Crystal  Symmetry  System  Theory  Result
Ni5 Pt3  R3m, rhombohedral  -  r2SCAN meta-GGA  calculated band-gap energy 0.00 eV
Cr1 Mo2 N4 W1  P-6m2, hexagonal  (11-20) face, 7.0 Å film  HSE06 hybrid DFT  work function 4.42 eV
As1 Ni2 P1 Pd2  P4mm, tetragonal  -  DFT (PBEsol)  cell volume per atom 13.2 Å^3/atom
Ca2 O4 V1  Pbam, orthorhombic  (010) face, 4.6 Å film  HSE06 hybrid DFT  electron affinity χ 1.13 eV